| Crystal | Symmetry | Case | Functional | Result |
|---|---|---|---|---|
| CsCl-type AlRu(110) slab | - | 4.2 Å thick film | GGA-PBEsol | density of states within about 0.2 eV of the Fermi level 1.528 states/eV per atom |
| TiTa2Co9 | Cmmm | - | DFT-LDA | density of states within about 0.4 eV of the Fermi level 1.220 states/eV per atom |